Calculated properties

We ran MS-B86bl on ZnAlAsS [R3m] (-2.4% biaxial strain in the (0001) plane) and found that its calculated direct gap Eg,dir is 1.623 eV.
When Si3Ge2Sn [I-4m2] is calculated with PBEsol, the mean atomic volume is 23.0 A^3/atom.
We ran AM05 on pyrite-type PbO2 [Pa-3] and found that its calculated band gap is 0.00 eV. In experiments on PbO2 (β, P42/mnm), the optical gap is 1.7 eV.
When cubic LiMoOsAl [F-43m] ((001) in-plane biaxial strain of +2.4%, no out-of-plane cell relaxation) is calculated with MS0, the DOS within ~0.2 eV of EF is 0.105 states/eV per atom, the E_strained − E_unstrained is 20.21 meV per atom and the mean in-plane normal stress in the tension-positive convention is 9.559 GPa.
When Cd4Zn2Se2Te3S [P1] (+2% biaxial strain in the (100) plane) is calculated with MACE-MPA-0 (machine-learned potential), the lowest q = 0 optical phonon frequency ν_opt (minus sign if imaginary) is 37.78 cm-1.
When orthorhombic PbGa2Te4 [Cccm] is calculated with LDA, the mean atomic volume is 30.0 A^3/atom.
When tetragonal Li3PO4 [I-42m] is calculated with HSE06, the unit cell dimension a is 4.326 Å, the lattice parameter c is 8.211 Å, the ρ_calc is 2.502 g/cm³ and the average distance from each atom to its closest neighbor is 1.700 Å. Experiment gives Li3PO4 (lithiophosphate, Pmn21) a density of 2.48 g/cm³ (X-ray).
When cubic TiIrCu4 [F-43m] is calculated with r²SCAN+rVV10, the E_f is -0.19 eV/atom.
When triclinic SnPbGe2Si8 [P1] is calculated with HSE06, the E_f is 0.12 eV/atom.
We ran HSE06 on Nb4ZnSnC2 [P-6m2] and found that its mean atomic volume is 15.1 A^3/atom.
When monoclinic Ni5Pt3Al2 [Pm] is calculated with r²SCAN, the ρ_calc is 12.39 g/cm³, the average distance from each atom to its closest neighbor is 2.511 Å, the unit cell dimension a is 5.709 Å, the cell length b is 3.726 Å, the lattice parameter c is 5.879 Å and the cell angle beta (conventional cell) is 91.64 deg.
We ran r²SCAN on Be4CdZn3Te8 [P3m1] and found that its E_f is -0.46 eV/atom.